Compound & Space group & Case & lab value & Theory & Remark & Result \\
\hline
ordered Mg0.125Cd0.875O & P3m1 & - & - & PET-OMat-S (machine-learned potential) & - & orientation-averaged phonon thermal conductivity at room temperature 7.843 W m-1 K-1; lattice thermal conductivity perpendicular to the c axis at room temperature 7.126 W m-1 K-1; lattice thermal conductivity κ_L along c at room temperature 9.275 W m-1 K-1; κ_l,avg (300 K, no isotope scattering) 8.095 W m-1 K-1 \\
D022 VNi3 & - & +1.6% axial strain in the [001] direction & - & r2SCAN & without LO-TO splitting & highest optical phonon frequency at Γ 282 cm-1 \\
ordered CsMgP0.5As0.5 & P4mm & - & - & HSE06 & - & computed energy band gap 2.0 eV \\
zircon-type BiVO4 & - & (001) plane strained biaxially by +1.6%, remaining dimensions unchanged & unstrained BiVO4 (C2/c): static permittivity = 68 (ceramic, microwave frequency) & PBEsol & - & static dielectric constant κ 74 \\
LaBiAl2O6 & Imm2 & -1.5% axial strain in the [100] direction & - & SevenNet-0 (machine-learned potential) & - & energy difference ΔE with respect to the unstrained lattice 1.927 meV/atom; applied uniaxial stress (σ > 0 for tension) -3.698 GPa \\
BeAg2SiS4 & I-4 & at the lattice parameters of BeAg2GeS4 & - & DD-r2SCANH & - & computed energy band gap 3.7 eV \\
Ni2Ge & P6_3/mmc & +2% biaxial strain parallel to (0001) & - & HSE06 & - & mean atomic volume 12 Å3/atom \\
CaAgSeI & R-3m & at the lattice parameters of CaAgTeI & - & rVV10 & - & computed energy band gap 1.3 eV \\